PBEsol run on Al2O3: α-Al2O3 with 1 C and 1 H added, and 1 Al and 2 O removed, in charge state +2, structure 1e9778 finished: energy change from the start = 0.28 eV
r2SCAN meta-GGA run on alpha-Pt2Si, (112) surface finished: work function = 5.25 eV [experiment: Pt2Si (I4/mmm): work function = 5.6 eV]
r2SCAN meta-GGA run on Na2Pb2S3 (I213) finished: cell volume per atom = 24.8 Å3/atom
RPBE run on LaRuGe (P4/nmm), (001) surface finished: ΔE_N (RPBE) = -0.13 eV
r2SCAN meta-GGA run on rutile FeF2 finished: computed min. direct gap = 1.28 eV
PBEsol run on SiO2: α-quartz with 1 F, 2 Ge and 2 O added, and 2 Si removed, in charge state −1, structure e55987 finished: energy change from the start = -1.06 eV
r2SCAN meta-GGA run on Os2 W1 (Cmcm) finished: cell volume per atom = 14.7 Å3/atom
r2SCAN meta-GGA run on Mo1 Nb1 Ta1 (Fmm2) finished: formation energy per atom = -0.07 eV atom⁻¹
r2SCAN meta-GGA run on Nb6 S8 Ti1 (P2/m) finished: formation energy per atom = -1.25 eV atom⁻¹
r2SCAN meta-GGA run on Na2 Ni1 O2 (Cmc21) finished: ρ = 3.90 g/cm³, E_compound − E_competing phases = -54 meV/atom, cohesive energy Ec = 3.88 eV atom⁻¹
r2SCAN+rVV10 run on Li1 S4 Ta2 (P-3m1) finished: net magnetization = 0.00 μB per atom
r2SCAN+rVV10 run on Cl3 Cs1 Mg1 (R-3m) finished: cell volume per atom = 26.8 Å3/atom